Relaxed structures from a DFT study of interstitial Li at the Ga core of the perfect 60° dislocation in GaAs (F-43m)

They can include metastable forms and reference structures, such as a clean host or a free molecule. Learned potentials proposed many of the starting structures, and made any amorphous part.

The defect in the dipole's cell (As288Ga288Li, charge +1), relaxed in r2SCAN:
577
Lattice="18.9511 -19.7375 -0.8986 22.6495 19.7375 0.508 0 0 16.0337" pbc="T T T"
As 24.817 -0.414 -0.234
As 22.996 -3.713 0.008
Ga 18.33 -2.878 -0.003
Ga 25.278 -2.848 -0.047
Ga 23.17 -6.177 0.131
As 16.098 -3.755 0.086
As 20.649 -16.86 0.211
Ga 23.029 -16.03 0.207
As 23.191 -13.562 0.236
As 25.606 -10.281 0.227
Ga 20.925 -9.456 0.221
As 20.868 -6.995 0.162
As 27.964 -6.929 0.189
Ga 16.267 -6.194 0.224
As 30.351 -3.43 0.167
Ga 16.13 -16.033 0.269
As 16.278 -13.58 0.328
Ga 25.554 -12.775 0.251
Ga 18.582 -12.742 0.266
As 18.623 -10.286 0.267
Ga 27.95 -9.454 0.263
Ga 30.303 -5.989 0.266
Ga 14.071 -9.479 0.387
As 14.012 -7.057 0.391
Ga 11.644 -3.018 0.419
As 11.138 -0.643 0.387
As 11.787 -10.286 0.512
Ga 32.895 -2.724 0.49
Ga 9.475 -6.37 0.622
As 7.162 -7.049 0.727
As 9.471 -3.988 0.746
As 40.432 -0.436 0.664
As 33.512 -0.309 0.737
Ga 35.926 0.452 0.693
As 36.466 2.873 0.839
Ga 5.171 -2.859 0.877
Ga 1.204 0.442 1.048
Ga 32.142 3.977 1.008
Ga 34.448 7.047 0.962
As 5.71 -0.443 1.074
Ga 8.135 0.326 1.069
As 8.824 2.739 1.139
As 29.904 3.119 1.143
As 32.134 6.363 1.061
As 11.316 5.997 1.248
Ga 27.563 7.078 1.241
Ga 29.816 10.282 1.165
Ga 11.356 3.442 1.264
Ga 13.651 6.918 1.325
As 13.659 9.442 1.272
As 27.523 9.497 1.258
Ga 16.004 10.27 1.349
Ga 25.333 13.588 1.341
Ga 25.444 3.748 1.412
As 18.404 6.153 1.407
As 25.314 6.191 1.354
Ga 20.71 6.984 1.403
As 20.67 9.444 1.377
Ga 22.974 10.282 1.352
As 23.029 12.738 1.381
As 16.068 12.759 1.352
Ga 18.43 13.557 1.398
As 25.505 16.039 1.421
As 14.445 -0.546 1.543
As 16.25 2.834 1.461
As 23.209 2.867 1.503
Ga 18.55 3.688 1.49
As 18.627 16.021 1.458
Ga 21.004 16.866 1.467
As 21.357 -0.437 1.748
Ga 16.671 0.386 1.666
Ga 23.607 0.432 1.728
As 28.27 -0.33 1.767
As 19.513 -3.717 2.024
As 26.584 -3.653 2.028
Ga 21.782 -2.874 1.983
Ga 26.688 -6.177 2.141
Ga 14.93 -2.93 2.072
Ga 28.962 -2.716 2.059
Ga 30.278 0.917 2.063
Ga 19.543 -16.023 2.223
Ga 22.04 -12.74 2.241
As 22.09 -10.273 2.229
Ga 24.418 -9.467 2.218
As 17.42 -7.014 2.228
As 24.369 -6.988 2.157
Ga 19.695 -6.171 2.158
As 17.206 -16.881 2.26
As 19.711 -13.565 2.263
Ga 15.185 -12.727 2.346
As 29.124 -10.328 2.284
Ga 17.484 -9.46 2.277
As 31.487 -6.893 2.294
As 15.201 -10.294 2.376
Ga 12.871 -6.264 2.413
As 12.749 -3.851 2.402
Ga 10.641 -9.519 2.54
Ga 33.867 -6.125 2.454
As 34.026 -3.639 2.498
As 10.614 -7.122 2.599
Ga 36.47 -2.857 2.57
As 36.979 -0.428 2.686
Ga 39.364 0.424 2.678
Ga 6.075 -6.208 2.755
Ga 8.461 -3.097 2.793
Ga 32.579 0.736 2.782
As 6.159 -3.777 2.856
Ga 35.468 3.794 2.862
As 35.543 6.215 2.944
As 2.274 -0.416 3.047
As 33.175 3.091 2.981
As 9.049 -0.73 3.095
Ga 4.652 0.433 3.077
As 5.207 2.861 3.107
Ga 7.654 3.612 3.138
Ga 30.999 7.12 3.089
As 30.966 9.519 3.147
Ga 28.763 3.912 3.166
As 7.76 6.106 3.161
As 28.719 6.316 3.228
Ga 10.14 6.874 3.232
As 12.667 2.702 3.307
As 24.113 9.457 3.348
Ga 12.494 10.308 3.258
Ga 26.395 10.307 3.279
As 26.426 12.741 3.329
Ga 13.145 0.23 3.425
As 26.599 2.92 3.424
Ga 14.985 3.633 3.422
As 14.878 6.121 3.353
As 21.882 6.162 3.413
Ga 17.205 6.965 3.398
Ga 24.16 7.009 3.362
As 17.181 9.443 3.361
Ga 19.51 10.264 3.381
As 19.574 12.729 3.399
Ga 21.904 13.564 3.395
Ga 24.437 16.889 3.441
As 19.763 2.86 3.52
Ga 22.035 3.708 3.493
As 22.101 16.022 3.461
As 17.895 -0.446 3.719
Ga 20.151 0.415 3.711
Ga 27.041 0.508 3.727
As 24.82 -0.417 3.779
As 23.001 -3.712 4.019
Ga 18.33 -2.879 4.006
Ga 25.284 -2.845 4.016
Li 27.913 -4.416 4.103
As 16.098 -3.755 4.095
As 20.649 -16.861 4.219
Ga 23.029 -16.031 4.216
As 23.188 -13.563 4.245
As 25.594 -10.286 4.24
Ga 20.927 -9.456 4.232
As 20.87 -6.994 4.172
As 27.955 -6.964 4.216
Ga 16.267 -6.194 4.232
Ga 23.172 -6.174 4.151
As 30.34 -3.421 4.194
Ga 16.132 -16.031 4.278
As 16.279 -13.578 4.336
Ga 25.552 -12.782 4.261
Ga 18.583 -12.741 4.275
As 18.624 -10.285 4.276
Ga 27.949 -9.517 4.281
Ga 30.348 -6.028 4.285
Ga 14.071 -9.479 4.395
As 14.012 -7.057 4.4
Ga 11.644 -3.018 4.427
As 11.138 -0.643 4.395
As 11.787 -10.286 4.521
Ga 32.965 -2.717 4.513
Ga 9.475 -6.37 4.631
As 7.162 -7.049 4.735
As 40.432 -0.436 4.674
As 33.514 -0.297 4.748
Ga 35.934 0.456 4.703
As 9.471 -3.988 4.755
As 36.468 2.876 4.847
Ga 5.171 -2.859 4.886
Ga 32.142 3.976 5.017
Ga 34.448 7.047 4.97
As 5.71 -0.443 5.083
Ga 8.135 0.325 5.077
Ga 1.204 0.441 5.057
As 8.823 2.739 5.147
As 32.134 6.363 5.069
As 29.904 3.118 5.153
Ga 27.563 7.079 5.25
Ga 29.815 10.282 5.174
Ga 11.356 3.441 5.273
As 11.316 5.996 5.258
Ga 13.651 6.915 5.335
As 13.661 9.441 5.283
As 27.523 9.497 5.267
Ga 25.333 13.588 5.35
Ga 25.443 3.748 5.423
As 18.404 6.153 5.416
As 25.314 6.191 5.362
Ga 20.71 6.984 5.412
As 20.67 9.444 5.385
Ga 16.006 10.268 5.358
Ga 22.974 10.282 5.361
As 23.029 12.738 5.39
As 16.07 12.758 5.364
Ga 18.432 13.557 5.407
As 25.504 16.039 5.429
As 16.25 2.834 5.469
As 23.209 2.865 5.513
Ga 18.55 3.687 5.499
As 18.629 16.021 5.469
Ga 21.005 16.866 5.476
As 14.444 -0.546 5.551
Ga 16.671 0.386 5.675
Ga 23.608 0.429 5.743
As 21.358 -0.437 5.757
As 28.278 -0.34 5.791
As 19.514 -3.717 6.033
Ga 21.783 -2.875 5.994
As 26.586 -3.638 6.116
Ga 14.93 -2.93 6.081
Ga 30.278 0.918 6.078
Ga 19.543 -16.023 6.232
As 22.091 -10.271 6.239
Ga 24.42 -9.463 6.24
As 17.42 -7.014 6.236
As 24.377 -6.983 6.171
Ga 19.695 -6.171 6.169
Ga 26.698 -6.16 6.228
Ga 28.979 -2.722 6.181
As 17.206 -16.881 6.269
As 19.712 -13.564 6.272
Ga 22.041 -12.738 6.251
As 29.123 -10.329 6.313
Ga 17.484 -9.46 6.285
As 31.487 -6.893 6.331
Ga 15.185 -12.727 6.355
As 15.201 -10.293 6.384
Ga 12.87 -6.264 6.422
As 12.748 -3.852 6.41
Ga 10.641 -9.519 6.548
Ga 33.869 -6.126 6.465
As 34.032 -3.641 6.531
As 10.614 -7.122 6.607
Ga 36.473 -2.857 6.583
As 36.979 -0.428 6.698
Ga 39.363 0.424 6.687
Ga 6.075 -6.208 6.764
Ga 8.461 -3.097 6.801
Ga 32.578 0.739 6.802
As 6.159 -3.777 6.865
Ga 35.469 3.795 6.873
As 33.176 3.093 6.99
As 35.543 6.215 6.953
As 9.049 -0.73 7.104
As 2.274 -0.416 7.056
Ga 4.652 0.433 7.086
As 5.207 2.861 7.117
Ga 7.654 3.612 7.147
Ga 30.999 7.119 7.097
Ga 28.762 3.911 7.175
As 7.76 6.106 7.172
As 28.719 6.316 7.236
Ga 10.139 6.873 7.244
As 30.966 9.519 7.155
As 12.667 2.701 7.316
Ga 12.494 10.307 7.268
Ga 26.395 10.307 7.288
As 26.426 12.741 7.337
Ga 13.145 0.23 7.434
As 26.598 2.921 7.433
Ga 14.985 3.633 7.431
As 14.878 6.121 7.363
As 21.882 6.162 7.421
Ga 17.205 6.965 7.406
Ga 24.16 7.01 7.37
As 17.181 9.443 7.371
As 24.113 9.457 7.357
Ga 19.51 10.264 7.39
As 19.574 12.729 7.409
Ga 21.904 13.565 7.404
Ga 24.437 16.889 7.449
As 19.763 2.86 7.528
Ga 22.035 3.708 7.501
As 22.101 16.022 7.47
As 17.895 -0.445 7.727
Ga 20.151 0.415 7.721
Ga 27.044 0.51 7.744
As 24.822 -0.419 7.792
As 23.001 -3.712 8.029
Ga 18.331 -2.878 8.015
As 16.098 -3.755 8.103
Ga 25.284 -2.845 8.086
As 20.649 -16.86 8.228
Ga 23.029 -16.029 8.225
Ga 20.926 -9.455 8.241
As 20.87 -6.993 8.181
As 27.963 -6.926 8.234
Ga 16.267 -6.194 8.241
Ga 23.174 -6.176 8.165
As 30.349 -3.43 8.223
Ga 16.13 -16.033 8.287
As 16.279 -13.579 8.345
As 23.191 -13.561 8.254
Ga 25.554 -12.774 8.27
Ga 18.583 -12.741 8.284
As 18.624 -10.285 8.285
As 25.606 -10.28 8.251
Ga 27.95 -9.451 8.294
Ga 30.302 -5.99 8.295
Ga 14.071 -9.479 8.404
As 14.012 -7.057 8.408
Ga 11.644 -3.018 8.436
As 11.138 -0.643 8.403
As 11.787 -10.287 8.529
Ga 32.897 -2.724 8.522
Ga 9.475 -6.37 8.639
As 7.162 -7.049 8.743
As 40.432 -0.436 8.683
Ga 35.926 0.453 8.713
As 9.471 -3.988 8.763
As 33.511 -0.308 8.759
Ga 5.171 -2.859 8.894
As 36.467 2.873 8.856
Ga 32.141 3.976 9.027
Ga 34.448 7.047 8.979
As 5.71 -0.443 9.092
Ga 8.135 0.325 9.086
Ga 1.204 0.442 9.066
As 32.134 6.362 9.078
As 8.824 2.739 9.156
As 29.905 3.114 9.16
Ga 29.815 10.282 9.182
Ga 11.356 3.442 9.282
As 11.316 5.996 9.269
Ga 13.651 6.917 9.344
Ga 27.563 7.079 9.258
As 13.659 9.442 9.295
As 27.523 9.497 9.275
Ga 25.443 3.75 9.431
As 18.404 6.153 9.424
As 25.314 6.192 9.371
Ga 20.709 6.984 9.42
As 20.67 9.445 9.394
Ga 16.005 10.269 9.367
Ga 22.974 10.282 9.369
As 23.029 12.738 9.399
As 16.068 12.758 9.376
Ga 18.43 13.557 9.416
Ga 25.333 13.588 9.358
As 25.505 16.039 9.438
As 16.25 2.834 9.478
As 23.208 2.866 9.521
Ga 18.55 3.688 9.507
As 18.63 16.021 9.481
Ga 21.005 16.866 9.486
As 14.444 -0.546 9.56
Ga 16.67 0.386 9.683
As 21.359 -0.438 9.766
As 28.276 -0.349 9.794
Ga 23.61 0.431 9.753
As 19.513 -3.717 10.041
Ga 21.783 -2.877 10.006
As 26.605 -3.656 10.087
Ga 14.93 -2.93 10.089
Ga 28.948 -2.757 10.145
Ga 30.274 0.911 10.087
Ga 19.542 -16.023 10.24
As 22.092 -10.27 10.247
Ga 24.42 -9.458 10.244
As 17.419 -7.014 10.245
As 24.386 -6.98 10.18
Ga 19.695 -6.171 10.177
Ga 26.709 -6.139 10.208
As 17.205 -16.881 10.277
As 19.712 -13.564 10.28
Ga 22.041 -12.737 10.259
As 29.12 -10.322 10.313
Ga 17.484 -9.46 10.294
As 31.478 -6.885 10.326
Ga 15.185 -12.727 10.364
As 15.2 -10.294 10.393
Ga 12.87 -6.264 10.43
As 12.748 -3.852 10.418
Ga 33.858 -6.12 10.473
As 34.022 -3.635 10.528
Ga 10.641 -9.519 10.557
As 10.614 -7.122 10.616
Ga 36.461 -2.858 10.59
As 36.976 -0.429 10.706
Ga 39.361 0.424 10.696
Ga 6.075 -6.208 10.772
Ga 8.461 -3.097 10.81
Ga 32.576 0.738 10.807
As 6.159 -3.777 10.873
Ga 35.468 3.794 10.881
As 33.176 3.091 10.999
As 35.543 6.214 10.961
As 9.049 -0.73 11.112
As 2.274 -0.416 11.064
Ga 4.652 0.434 11.094
As 5.208 2.861 11.125
Ga 30.998 7.119 11.106
Ga 7.654 3.614 11.155
Ga 28.762 3.909 11.182
As 7.761 6.108 11.18
As 28.72 6.314 11.244
As 30.966 9.519 11.164
As 12.667 2.702 11.324
Ga 10.139 6.882 11.251
Ga 12.487 10.317 11.276
Ga 26.395 10.307 11.296
As 26.426 12.742 11.346
Ga 13.145 0.231 11.442
As 26.598 2.92 11.44
Ga 14.985 3.634 11.439
As 14.878 6.121 11.371
As 21.881 6.164 11.429
Ga 17.205 6.966 11.415
Ga 24.16 7.011 11.379
As 17.18 9.444 11.38
As 24.113 9.458 11.365
Ga 19.51 10.264 11.398
As 19.574 12.729 11.417
Ga 21.904 13.565 11.413
As 19.762 2.861 11.536
Ga 22.034 3.709 11.508
As 22.101 16.022 11.479
Ga 24.437 16.889 11.458
As 17.895 -0.445 11.735
Ga 20.151 0.415 11.727
Ga 27.039 0.507 11.741
As 24.821 -0.427 11.796
As 23.009 -3.708 12.036
Ga 18.329 -2.878 12.022
Ga 25.309 -2.862 12.037
As 16.097 -3.755 12.111
As 20.649 -16.86 12.236
Ga 23.029 -16.029 12.233
Ga 20.926 -9.454 12.248
As 20.871 -6.993 12.188
As 27.959 -6.921 12.23
Ga 16.266 -6.195 12.249
Ga 23.174 -6.172 12.165
As 30.339 -3.431 12.211
Ga 16.129 -16.033 12.295
As 23.191 -13.561 12.262
Ga 25.554 -12.772 12.277
Ga 18.582 -12.741 12.292
As 18.624 -10.286 12.293
As 25.607 -10.278 12.256
Ga 27.951 -9.445 12.295
Ga 30.299 -5.988 12.297
As 16.278 -13.58 12.353
Ga 14.07 -9.479 12.412
As 14.011 -7.058 12.417
Ga 11.644 -3.018 12.444
As 11.138 -0.643 12.412
As 11.787 -10.287 12.538
Ga 32.885 -2.73 12.522
Ga 9.475 -6.37 12.647
As 40.432 -0.436 12.69
Ga 35.922 0.451 12.72
As 7.163 -7.049 12.752
As 9.471 -3.988 12.772
As 33.508 -0.312 12.765
Ga 5.172 -2.859 12.903
As 36.466 2.872 12.864
Ga 32.141 3.976 13.034
Ga 34.447 7.046 12.987
As 5.71 -0.443 13.1
Ga 8.135 0.326 13.094
Ga 1.204 0.442 13.074
As 32.134 6.362 13.086
As 8.824 2.74 13.164
As 29.905 3.114 13.168
Ga 29.816 10.282 13.19
Ga 11.356 3.444 13.29
As 11.316 5.998 13.275
Ga 27.563 7.079 13.266
As 13.658 9.445 13.3
As 27.523 9.497 13.283
Ga 25.442 3.75 13.436
As 18.404 6.153 13.432
As 25.314 6.193 13.379
Ga 13.65 6.92 13.351
Ga 20.709 6.984 13.429
As 20.669 9.445 13.402
Ga 16.003 10.271 13.374
Ga 22.974 10.282 13.377
As 23.029 12.738 13.407
As 16.065 12.761 13.38
Ga 18.428 13.558 13.424
Ga 25.333 13.588 13.367
As 25.505 16.039 13.447
As 16.25 2.835 13.486
As 23.208 2.868 13.527
Ga 18.55 3.688 13.515
As 18.627 16.022 13.486
Ga 21.003 16.865 13.493
As 14.444 -0.546 13.568
Ga 16.671 0.386 13.691
Ga 23.608 0.432 13.749
As 21.357 -0.437 13.772
As 28.276 -0.35 13.794
As 19.512 -3.717 14.048
Ga 21.781 -2.877 14.003
As 26.606 -3.657 14.078
Ga 14.93 -2.93 14.097
Ga 28.948 -2.758 14.134
Ga 30.274 0.91 14.093
Ga 19.542 -16.023 14.248
Ga 24.42 -9.459 14.247
As 24.385 -6.98 14.183
Ga 19.694 -6.172 14.182
Ga 26.707 -6.14 14.202
As 17.205 -16.881 14.285
As 19.712 -13.564 14.288
Ga 22.041 -12.737 14.266
As 22.092 -10.271 14.254
As 29.12 -10.323 14.316
Ga 17.484 -9.46 14.302
As 17.419 -7.014 14.253
As 31.478 -6.885 14.33
Ga 15.184 -12.727 14.372
As 15.2 -10.294 14.401
Ga 12.871 -6.264 14.439
As 12.748 -3.852 14.427
Ga 33.858 -6.12 14.479
As 34.022 -3.635 14.53
Ga 10.641 -9.519 14.565
As 10.614 -7.122 14.624
Ga 36.461 -2.858 14.595
As 36.977 -0.429 14.712
Ga 39.361 0.424 14.703
Ga 6.075 -6.208 14.78
Ga 8.461 -3.097 14.818
Ga 32.576 0.737 14.812
As 6.159 -3.777 14.881
Ga 35.468 3.794 14.888
As 33.175 3.091 15.007
As 35.542 6.214 14.97
As 9.049 -0.73 15.12
As 2.274 -0.416 15.072
Ga 4.652 0.434 15.102
As 5.208 2.861 15.133
Ga 30.999 7.12 15.114
Ga 7.655 3.614 15.163
Ga 28.763 3.91 15.188
As 7.761 6.108 15.186
As 30.966 9.519 15.172
As 12.667 2.702 15.332
As 28.72 6.315 15.252
Ga 10.139 6.882 15.257
Ga 12.487 10.317 15.283
Ga 26.395 10.307 15.304
As 26.597 2.923 15.446
Ga 14.985 3.634 15.447
As 14.878 6.122 15.378
As 21.882 6.163 15.438
Ga 17.205 6.966 15.423
Ga 24.16 7.01 15.387
As 17.18 9.444 15.387
As 24.113 9.457 15.374
Ga 19.51 10.264 15.406
As 19.574 12.729 15.424
As 26.427 12.741 15.354
Ga 21.904 13.565 15.421
Ga 13.145 0.231 15.45
As 19.763 2.861 15.545
Ga 22.034 3.709 15.516
As 22.1 16.022 15.486
Ga 24.436 16.889 15.466
As 17.895 -0.445 15.744
Ga 20.151 0.415 15.734
Ga 27.039 0.512 15.735
